Al-site Mo (Mo_Al) in sapphire (alumina) (neutral, 3 unpaired electrons) was studied in HSE06 (partly with r²SCAN force constants) + T-matrix (remark: not checked against measurements; leaves out scattering by the defect's spin or reorientation), where its minimum resonant phonon-scattering frequency, sharp or broad, from the phase shifts δ(ω) equals 5.8 THz.
Within harmonic transition-state theory on r²SCAN+rVV10//rev-vdW-DF2, HCOOH* → HCOO* + H* on acac-precovered Mo(110) (2.3 acac/nm²) (1.75 nm² cell, acac: acetylacetonate) (remark: the same calculation in rev-vdW-DF2 missed its lab check on clean surfaces' barriers; the layer has a lower arrangement that the search missed) is found to have a log10 kf(200 °C) in s⁻¹ of 12.7, a log10 kf(300 °C) in s⁻¹ of 12.8, a log10 kf(400 °C) in s⁻¹ of 12.8 and a log₁₀(k_−1/s⁻¹), reverse step, per site with θ = 1 for each reacting adsorbate, T = 300 °C of -1.1.
the aqueous cleavage of the Sn-O bond of Sn(OH)3-OIn(OH)2(H2O) (a cluster model of an oxide of In, Ga, Zn or Sn, such as IGZO or ITO) by H2O2 (keeping its O-O bond) (3 further explicit waters, etchant at 1 mol/L, a path on which the metal first binds the new group) was studied in ωB97M-V/SMD//B3LYP-D4 (remark: this method missed its lab check; includes the metal's uptake of water; the metal may hold too few waters; forms with a further bridge, which can be much lower, were left out), where its electronic energy of the reactant complex relative to the isolated reactants equals -173.5 kJ/mol, its electronic energy of the first transition state (Sn–O bond formation with hydrogen transfer) with respect to the isolated reactants equals -148.4 kJ/mol, its electronic energy of the pre-cleavage intermediate bearing a new non-water ligand on the metal, referenced to the free reactants equals -177.4 kJ/mol and its electronic energy of the tin–oxygen bond cleavage transition state (TS2) referenced to the infinitely separated reactants equals -128.5 kJ/mol.
Within harmonic transition-state theory on RPBE//rev-vdW-DF2, HCHO* → HCO* + H* on Ru(0001) precovered with 1.3 dmbd nm⁻² (1.59 nm² cell, dmbd: 2,3-dimethylbutadiene) is found to have a log10 kf(200 °C) in s⁻¹ of 12.8, a log10 kf(300 °C) in s⁻¹ of 12.9 and a log10 kf(400 °C) in s⁻¹ of 13.0.
Within r²SCAN+rVV10, the polar Pca2₁ phase of HfO2 with 12.5 cat.% Ho and compensating vacancies on 3.12% of O sites (stress-free, one quasi-random Hf28Ho4O62 cell) is found to have a mean BEC of Ho of 3.93 e, a mean BEC of Hf of 5.14 e and a mean BEC of O of -2.57 e.
Within r²SCAN ΔSCF on r²SCAN+rVV10 geometries, an F atom (bonded to W, and to Zr of the surface; one of 3 alike) of intact adsorbed WF6 on clean m-ZrO2(-111) (coverage 0.75 per nm²) (remark: its lab check passed, but had no case like this; at best metastable, as a reacted form is lower) is found to have a F 1s binding energy (referenced to the vacuum level of the adsorbate-free surface, calibrated to one measured line) of 690.90 eV.
the oxidative addition reaction Ru(CH2CHCH2)2 + CH3OH → RuH(CH2CHCH2)2(CH3O) in the gas phase was studied in ωB97M-V//ωB97X-D3(BJ), where its Eckart tunneling coefficient of the highest-lying transition state at 100 °C equals 1.8, its Eckart tunneling coefficient of the highest-lying transition state at 200 °C equals 1.4, its Eckart tunneling coefficient of the highest-lying transition state at 300 °C equals 1.3 and its Eckart tunneling coefficient of the highest-lying transition state at 400 °C equals 1.2.
Within RPBE on r²SCAN geometries, Nb-site Co (Co_Nb) in niobium disilicide in P6222 (rich limits set by the pure elements or spontaneous vacancies, ignoring other compounds) (remark: not checked against measurements) is found to have a dissolution energy of Co from bulk Co (Nb-rich) of 2.03 eV and a dissolution energy of Co from bulk Co (Si-rich) of 0.45 eV.
C on O's site next to interstitial K in α-quartz SiO2 in P3221 (net spin 2 μB at charge +1 and 1 μB at charge 0, in a metastable form at charge 0) was studied in DD-r²SCAN, where its donor level (+1/0) above Ev equals 6.01 eV and its donor level (+1/0) below Ec equals 4.57 eV.
Hf-site Co (Co_Hf) in ordered Hf0.5Zr0.5O2 in Pc (polar orthorhombic phase, Hf and Zr in alternate (001) planes, charge -1, spin 2, about C1 symmetry, nucleus: Zr with 7 O at 2.00 to 2.29 Å, 3.54 Å from the atom with the most spin) was studied in PBEsol on HSE06 geometries (remark: hardly checked against measurements for such a metal; the isotropic part lacks core polarization), where its anisotropic component (A∥ − A_iso)/2 of the ⁹¹Zr hyperfine tensor equals -0.55 MHz.
Within RPBE, an ordered alloy with osmium at a site fraction x = 1/16 on the tungsten sublattice of tungsten in Im-3m (neutral W15Os cell of symmetry Pm-3m, in tension along [100], other stresses relaxed) is found to have a true stress in tension at 1% strain of 3.53 GPa, a true stress in tension at 2.5% strain of 8.34 GPa, a true stress in tension at 5% strain of 15.1 GPa, a true stress in tension at 7.5% strain of 20.2 GPa, a true stress in tension at 10% strain of 23.4 GPa and a true stress in tension at 12.5% strain of 24.0 GPa.
Within DD-r²SCAN, the B-Sc pair (B_Ga–Sc_Ga) in wurtzite gallium nitride in P63mc (in its lowest form at each charge) (remark: not checked against measurements) is found to have a relaxation volume (charge state +1, electron reservoir at the VBM) of -0.2 Å3, a relaxation volume ΔV_rel of the +1 charge state, Fermi energy at the conduction band edge of 5.8 Å3, a rate of change of the formation energy with equibiaxial tensile strain in (001), charge +1, Fermi level at the top of the valence band of -83 meV/%, a strain sensitivity of the defect formation energy under [100] uniaxial tensile stress, signed minimum over orientations (q = +1, Fermi level at VBM) of -66 meV/% and a max. dE_f/dε over orientations (uniaxial stress ∥ [100], tensile ε > 0, q = +1, EF = E_VBM) of 48 meV/%.
The reaction Si-C + H2S → Si-SH + H-C of one molecule with one Si-C bond in amorphous SiOCN with 11 at.% H (Si40O40N18C10H14 model) (at one 1.88 Å bond picked as typical, with the attacked Si bonded to 2 O, 1 N and 1 C, and the leaving C to 2 H and 2 Si at angles of 106°, 106° and 129° to the bond) was studied in r²SCAN+rVV10 (remark: this method missed its lab check on reaction energies; the glass is a bond-switching model), where its energy of reaction from the separated gas molecule and glass, negative when energetically favored equals 1.23 eV.
The In-Cr pair (In_Si–Cr_i) in diamond cubic silicon (charge +1, spin 2, about Cs symmetry, nucleus: Cr with 9 Si at 2.52 to 2.85 Å and 1 In at 2.61 Å, part of the defect and with the most spin) was studied in hybrid DFT (HSE06) (remark: transition-metal guests' couplings missed their lab check; the orbital term is left out, and may be large), where its ⁵³Cr hyperfine tensor eigenvalue with the smallest absolute value equals 12.2 MHz, its intermediate-magnitude principal value of the ⁵³Cr hyperfine tensor equals 20.0 MHz, its ⁵³Cr principal hyperfine coupling constant (largest in magnitude) equals 20.7 MHz and its core contribution to the hyperfine constant A_iso(⁵³Cr) equals 50.6 MHz.
A Ti atom (bonded to 3 O at 1.91 to 2.14 Å and 4 N at 2.07 to 2.58 Å; bonded to the added O; 0.4 Å outside the electrode's outer plane) at O on N's site (in the electrode's outer plane) in a stack of metal-insulator-metal stack of monoclinic (010) ZrO2 with (001) TiN electrodes and an additional oxygen dose of 5.5 × 10¹⁴ atoms/cm² was studied in r²SCAN ΔSCF (remark: atoms' shifts narrowly missed their lab check; one small model of the interface), where its EB(Ti 2p, with defect) − EB(Ti 2p, same atom without defect) equals 0.04 eV.
C dopant at an N lattice site, cation-plane coherent TB on (111), in hafnium nitride in Fm-3m was studied in PBEsol on r²SCAN geometries (remark: not checked against measurements; the reference site may not be converged), where its E_seg at the site nearest the fault plane, negative for binding equals 0.103 eV and its segregation energy at the lowest-energy site near the fault (negative = bound) equals -0.031 eV.